{"formula": "Hf2CoSn", "sg": "P21/m", "case": "(010) surface, 3.6 Å film", "xc": "HSEsol+SOC", "theoretical E_gap [eV]": 0.00}
{"formula": "PbMn₂O₆(112̄0)", "sg": "P3̄1m", "case": "9.8 Å thick layer", "xc": "HSE06 hybrid DFT", "remark": "not the ground state", "average DOS within approximately ±0.2 eV of the Fermi level [states/eV per atom]": 0.145, "spin polarization near the Fermi level [%]": 50.96, "maximum atom-resolved spin moment [μ_B]": 2.633}
{"formula": "ScSeS(1 0 0)", "sg": "P1̄", "case": "11.2 Å thick layer", "xc": "AM05", "EA [eV]": 3.56}
{"formula": "In₅AlN₅As", "sg": "P3m1", "case": "neutral In self-interstitial (Inᵢ), 36 atoms per supercell, pure elements as reference", "xc": "r²SCAN+rVV10", "formation energy [eV]": 1.06}
{"formula": "Zn₆S₂Se₃Te", "sg": "Cm", "case": "Se-site P (PSe) (site 2 of 3), on 1 of 9 sublattice sites", "xc": "HSE06 hybrid DFT", "remark": "doubtful: it includes the strain energy of another functional's geometry", "energy of substitution [eV]": 2.30}
{"formula": "MgInSiN₃", "sg": "Cc", "case": "Si-site Ge (GeSi), on 1 of 8 sublattice sites", "xc": "MS0", "remark": "doubtful: it includes the strain energy of another functional's geometry", "energy of substitution [eV]": 2.31}
{"formula": "LiTl₂GaF₆", "sg": "P3̄m1", "xc": "HSE06 hybrid DFT", "theoretical E_gap [eV]": 6.20}
{"formula": "Li₂AgInCl₆", "sg": "R3", "case": "In-site Hg (HgIn), on 1 of 4 sublattice sites", "xc": "r2SCAN meta-GGA", "energy of substitution [eV]": 3.32}